r²SCAN run on O vacancy with added H and OH near the interface of nitrided SiO2 on the polar faces of 4H-SiC, 0.9 Å into the amorphous SiO2 from interface 1, the Si face, (0001), of 4H-SiC against nitrided SiO2 (remark: one site in one model; a lower structure may be missing; its rebonding leaves an atom further out short of a bond; the defect moves or rebonds away from this site; not checked against measurements) finished: binding energy (positive if bound) relative to a free H atom and a free OH radical (charge +1 before and after) = 7.03 eV